1. InGaZnO4 in the amorphous phase, Ga atom (neighbours O at 1.88, 1.90, 1.96 and 2.00 Å; H at 1.68 Å; nearest metal In at 2.95 Å; 1.68 Å from the defect) at an O vacancy holding two H (charge +2; as one H on metal and a hydroxyl; the missing O was bonded to 2 In, 1 Ga and 1 Zn; nearest metals Ga at 2.0 Å, In at 2.2 Å, Zn at 2.5 Å, In at 2.5 Å and Zn at 3.2 Å): r²SCAN ΔSCF (remark: not checked against measurements; a learned potential made the glass; without the cell's charged background, about 0.2 eV higher per unit of positive charge) Ga 2p BE shift vs. mean Ga BE of the defect-free film 0.10 eV
2. single Rh adatom on freestanding 1H-MoS2 monolayer with a vertical O_S + O_S substitutional pair: HSE06+rVV10 on r²SCAN+rVV10 geometries (remark: the same calculation in r2SCAN+rVV10 missed its lab check) transition-state energy relative to the isolated atom, for passage through the sheet 0.87 eV, transition-state energy for passing through the sheet, relative to an adatom on the pristine sheet 3.51 eV
3. NbAs in I4_1md, #109, unsupported 1.18-nm-thick nanosheet with (001) faces, made, asymmetric slab of 8 atomic layers, ordered H adlayer (8.3 atoms/nm²) on the Nb-terminated top surface: RPBE on rescaled r²SCAN geometries (remark: functionals differ widely on its moments) DOS at EF per conductor atom 0.639 states/(eV atom)
4. F/Si(100)-(2×1) (1 ML, one F per dimer atom), Mo atom (bonded to 2 O and 2 Cl) of intact adsorbed MoO2Cl2, surface coverage 0.85 nm⁻²: r²SCAN ΔSCF on r²SCAN+rVV10 geometries (remark: not checked against measurements; a bond of the surface opens; less sure for a transition metal in a compound) initial-state Mo 3d5/2 binding-energy shift vs. Mo bound to 2 O and 2 Cl in MoO2Cl2(g) 0.25 eV